Computed values

Crystal	Symmetry	Method	Result
Ti₄MnPd₁₅	P4/mmm	r²SCAN	Ti 3d partial density of states at the Fermi level per eV per Ti atom 0.32; Mn 3d partial density of states at the Fermi level per eV per Mn atom 0.14; Pd 4d partial density of states at the Fermi level per eV per Pd atom 0.12
La₆SbP₂Se₃	C2/m	r2SCAN+rVV10	real part of the relative permittivity at 633 nm 6.1; imaginary part of the dielectric function at 633 nm 2.2
BiInO₄	P2/c	HSE	calculated minimum direct energy gap 1.11 eV; calculated energy gap including spin-orbit interaction 1.15 eV; calculated lowest direct bandgap including spin-orbit interaction 1.15 eV
Fe₃RhAs₄	Pm	r²SCAN	ρλ along the worst axis 56.2 ×10⁻¹⁶ Ω m²